Calculated properties

| compound | case | functional | remark | result |
|---|---|---|---|---|
| Si-O bond-breaking step in wet etching of SiO2 (modeled by the Si(OH)2F-OSiH3 cluster) by liquid water | associative mechanism, in pure water, 4 extra water molecules treated explicitly | ωB97M-V/SMD//B3LYP-D4 | this method missed its lab check; in ωB97M-V/SMD it lies below a neighboring minimum, so is no barrier from that side | Gibbs free energy change from the isolated reactants to the second transition state (hydrogen transfer) at 25 °C 41.7 kJ/mol |
| the aqueous cleavage of the Si-O bond of Si(OSiH3)2(O⁻)-OSiH3 (a cluster model of SiO2 in an alkali) by F⁻ | 3 further explicit waters, etchant at 1 mol/L, associative path | ωB97M-V/C-PCM//B3LYP-D4 | this method missed its lab check; a structure keeps a stray imaginary mode; continuum solvation is poor at so high a charge | ΔG(TS2) relative to separated reactants at 25 °C, Si–O forms and Si–O breaks 67.2 kJ/mol |
| aqueous cleavage of the Ti-N bond of Ti(OOH)(OH)2-NHTi(OH)3 (a cluster model of titanium nitride in peroxide) by H2O2 (keeping its O-O bond) | 3 additional explicit H₂O, etchant at 1 mol L⁻¹, path starting with binding of the new group at the metal center | LC-ωPBE-D3(BJ)/SMD//B3LYP-D4 | this method missed its lab check; in ωB97M-V/SMD it lies below a neighboring minimum, so is no barrier from that side; includes the metal's uptake of water; the metal may hold too few waters; forms with a further bridge, which can be much lower, were left out | Gibbs free energy change from the isolated reactants to the second transition state (hydrogen transfer) at 25 °C 2.4 kJ/mol |
| Si–N scission of a water-solvated silicon nitride cluster (Si(NH2)3-NHSiF3) by HF in combination with the H3O⁺ cation | with 3 extra water molecules treated explicitly, 1 mol L⁻¹ preassembled etchant, via an associative pathway | r2SCAN-D4/SMD//B3LYP-D4 | this method missed its lab check; in ωB97M-V/SMD it lies below a neighboring minimum, so is no barrier from that side | free energy of the second transition state (2 hydrogen transfers) with respect to the isolated reactants at 25 °C -76.1 kJ/mol |
| cleavage of the Si–O bond by aqueous F⁻ in the SiH(GeH3)2-OH cluster model of SiGe | 1 M etchant, 3 more waters treated explicitly, associative channel | PBE0-D3(BJ)/SMD//B3LYP-D4 | this method missed its lab check; in ωB97M-V/SMD it lies below a neighboring minimum, so is no barrier from that side | G(TS2) − ΣG(isolated reactants) for Si–O bond breaking with 2 H transfers at 25 °C 86.5 kJ/mol |
| Si–N bond-breaking reaction between HF and SiF3-NHSiH3 (silicon nitride in the cluster approximation) under aqueous conditions | 1 M etchant, 2 more waters treated explicitly, associative channel | PBE0-D3(BJ)/SMD//B3LYP-D4 | this method missed its lab check; in ωB97M-V/SMD it lies below a neighboring minimum, so is no barrier from that side | Gibbs free energy change from the isolated reactants to the second transition state (hydrogen transfer) at 25 °C 6.3 kJ/mol |
| the aqueous cleavage of the Ga-O bond of Ga(OH)2(H2O)-OGa(OH)2(H2O) (a cluster model of Ga2O3) by NH3 | 3 further explicit waters, etchant at 1 mol/L, a path on which the metal first binds the new group | PBE0-D3(BJ)/SMD//B3LYP-D4 | this method missed its lab check; includes the metal's uptake of water; the metal may hold too few waters; forms with a further bridge, which can be much lower, were left out | ΔG(isolated reactants → transition state 2) for cleavage of the Ga–O bond at 25 °C 0.1 kJ/mol |
| Ge-Ge bond cleavage in Ge(GeH3)(OH)2-GeH3 (a cluster model of germanium) by HF2⁻ in aqueous solution | without additional explicit water molecules, etchant 1 mol L⁻¹, associative route | LC-ωPBE-D3(BJ)/SMD//B3LYP-D4 | this method missed its lab check; the vibrations don't confirm a saddle; with so few waters the separated reactants lie too high, so the etchant seems too reactive | Gibbs free energy of TS2 (Ge–Ge bond cleavage) relative to the separated reactants at 25 °C 120.6 kJ/mol |
| hydrolysis of the Ge-Ge bond in GeH2(GeH3)-GeH3 (a cluster model of germanium) in aqueous solution | microsolvated by 4 additional waters, in pure water, direct adduct-free channel | ωB97M-V/C-PCM//B3LYP-D4 | this method missed its lab check; in ωB97M-V/SMD it lies below a neighboring minimum, so is no barrier from that side | Gibbs free energy change from the isolated reactants to the second transition state (hydrogen transfer) at 25 °C 173.9 kJ/mol |
| hydrolysis of the B-O bond in B(OH)2-OSi(OH)3 (a borosilicate glass cluster model) by water in aqueous solution | associative mechanism, in pure water, 4 extra water molecules treated explicitly | ωB97M-V/SMD//B3LYP-D4 | this method missed its lab check; in ωB97M-V/SMD it lies below a neighboring minimum, so is no barrier from that side | Gibbs free energy change from the isolated reactants to the second transition state (hydrogen transfer) at 25 °C 40.7 kJ/mol |
| aqueous Si(SiH3)3-H + HF2⁻ reaction (Si-H cleavage, Si cluster model) | 1 further explicit water, etchant at 1 mol/L, associative path | DLPNO-CCSD(T)/CBS//B3LYP-D4 plus ωB97M-V/SMD solvation | this method missed its lab check; no saddle was found, so a constrained structure stands in for it; with so few waters the separated reactants lie too high, so the etchant seems too reactive | free energy of the Si–H cleavage/H-transfer transition state TS2 at 25 °C relative to the reactants at infinite separation 102.3 kJ/mol |
| HfO2 etching in water (cluster Hf(OH)3-OHf(OH)3, Hf-O bond broken by 2 HF) | extra explicit H2O: 3, etchant: 1 mol/L, preassociated, pathway: metal binds incoming ligand first | ωB97M-V/C-PCM//B3LYP-D4 | this method missed its lab check; includes the metal's uptake of water; the metal may hold too few waters; forms with a further bridge, which can be much lower, were left out | Gibbs free energy change ΔG on going from the separated reactants to the second TS (Hf–F bond formation) at 25 °C -177.3 kJ/mol |
| Zn–O cleavage by H2SO4(aq) in Zn(OH)(H2O)2–OZn(OH)(H2O)2 (In, Ga, Zn or Sn oxide model cluster, e.g. for IGZO or ITO) | extra explicit H2O: 3, etchant: 1 mol/L, preassociated, pathway: metal binds incoming ligand first | LC-ωPBE-D3(BJ)/SMD//B3LYP-D4 | this method missed its lab check; includes the metal's uptake of water; the metal may hold too few waters; forms with a further bridge, which can be much lower, were left out | ΔG(isolated reactants → transition state 2) for cleavage of the Zn–O bond at 25 °C -88.0 kJ/mol |
| the aqueous oxidation of the Si-Si bond of Si(OH)3-Si(SiH3)2GeH3 (a cluster model of SiGe) by peracetic acid | 3 further explicit waters, etchant at 1 mol/L, multistep oxidation | r2SCAN-D4/SMD//B3LYP-D4 | this method missed its lab check; in ωB97M-V/SMD it lies below a neighboring minimum, so is no barrier from that side | Gibbs free energy change from the isolated reactants to the second transition state (hydrogen transfer) at 25 °C 35.0 kJ/mol |
| the aqueous cleavage of the Si-Si bond of SiH2(SiH3)-SiH3 (a cluster model of silicon) by HF2⁻ | 6 further explicit waters, etchant at 1 mol/L, associative path | r2SCAN-D4/SMD//B3LYP-D4 | this method missed its lab check; no saddle was found, so a constrained structure stands in for it | ΔG(TS2) vs. separated reactants (Si-Si breaks, H transfer, 25 °C) 117.3 kJ/mol; third transition-state free energy at 25 °C for silicon–fluorine bond formation with hydrogen transfer, referenced to infinitely separated reactants 119.6 kJ/mol |
| cleavage of the Si–Cl bond in the Si(SiH3)3–Cl cluster model of halogen-etched silicon by HF2⁻ in aqueous solution | 1 M etchant, 3 more waters treated explicitly, associative channel | PBE0-D3(BJ)/SMD//B3LYP-D4 | this method missed its lab check; no saddle was found, so a constrained structure stands in for it | ΔG(isolated reactants → transition state 2) for cleavage of the Si–Cl bond at 25 °C -0.5 kJ/mol |
| aqueous cleavage of the Si-O bond of Si(OH)F2-OH by F⁻ with NH4⁺ | with 3 extra water molecules treated explicitly, 1 mol L⁻¹ preassembled etchant, via an associative pathway | DLPNO-CCSD(T)/CBS//B3LYP-D4 plus ωB97M-V/SMD solvation | this method missed its lab check; in ωB97M-V/SMD it lies below a neighboring minimum, so is no barrier from that side | free energy of the second transition state (2 hydrogen transfers) with respect to the isolated reactants at 25 °C 33.9 kJ/mol |
| the aqueous cleavage of the Si-O bond of Si(OH)3-OPO(OH)2 (a cluster model of phosphosilicate glass) by water (helped by NH3) | 3 further explicit waters, etchant at 1 mol/L, associative path | r2SCAN-D4/SMD//B3LYP-D4 | this method missed its lab check; in ωB97M-V/SMD it lies below a neighboring minimum, so is no barrier from that side | ΔG(isolated reactants → transition state 2) for cleavage of the Si–O bond at 25 °C -26.6 kJ/mol |
| Sn-O bond breaking in Sn(OH)3-OIn(OH)2(H2O) by aqueous H3PO4, as a cluster model of an oxide of In, Ga, Zn or Sn (IGZO, ITO and the like) | 3 additional explicit H₂O, etchant at 1 mol L⁻¹, path starting with binding of the new group at the metal center | r2SCAN-D4/SMD//B3LYP-D4 | this method missed its lab check; in ωB97M-V/SMD it lies below a neighboring minimum, so is no barrier from that side; includes the metal's uptake of water; the metal may hold too few waters; forms with a further bridge, which can be much lower, were left out | Gibbs free energy change from the isolated reactants to the second transition state (hydrogen transfer) at 25 °C -124.0 kJ/mol |
| the aqueous cleavage of the Si-O bond of SiF3-OSi(OH)3 (a cluster model of SiO2) by HF | no further explicit waters, etchant at 1 mol/L, associative path | ωB97M-V/C-PCM//B3LYP-D4 | this method missed its lab check; no saddle was found, so a constrained structure stands in for it | ΔG(isolated reactants → transition state 2) for cleavage of the Si–O bond at 25 °C 20.7 kJ/mol |
| Si-O bond breaking by H2O, with assistance from H3PO4, in the water-solvated SiH(GeH3)2-OH cluster model of SiGe | 1 M etchant, 3 more waters treated explicitly, associative channel | ωB97M-V/SMD//B3LYP-D4 | this method missed its lab check; in ωB97M-V/SMD it lies below a neighboring minimum, so is no barrier from that side | Gibbs free energy of TS2 (Si–O bond cleavage with H transfer) relative to the separated reactants at 25 °C 59.3 kJ/mol |
| attack of aqueous OH⁻ on the SiGe cluster model Si(OH)3-Si(SiH3)(GeH3)2 with cleavage of the Si–Si bond | 1 M etchant, 3 more waters treated explicitly, associative channel | PBE0-D3(BJ)/SMD//B3LYP-D4 | this method missed its lab check; in ωB97M-V/SMD it lies below a neighboring minimum, so is no barrier from that side | Gibbs free energy of TS2 (Si–Si bond cleavage) relative to the separated reactants at 25 °C 8.8 kJ/mol |
| HF/H3PO4-driven aqueous cleavage of the Si-N bond in the SiO_xN_y model cluster Si(OSiH3)(NH2)2-NHSiH3 | with 3 extra water molecules treated explicitly, 1 mol L⁻¹ preassembled etchant, via an associative pathway | PBE0-D3(BJ)/SMD//B3LYP-D4 | this method missed its lab check; in ωB97M-V/SMD it lies below a neighboring minimum, so is no barrier from that side | Gibbs free energy change from the isolated reactants to the second transition state (hydrogen transfer) at 25 °C -53.1 kJ/mol |
| the aqueous cleavage of the Si-N bond of Si(CH3)2(NH2)-NHSiH3 (a cluster model of SiCN) by HF with HCl | 3 further explicit waters, etchant at 1 mol/L, its parts already together, associative path | LC-ωPBE-D3(BJ)/SMD//B3LYP-D4 | this method missed its lab check; in ωB97M-V/SMD it lies below a neighboring minimum, so is no barrier from that side | Gibbs free energy change from the isolated reactants to the second transition state (hydrogen transfer) at 25 °C -41.2 kJ/mol |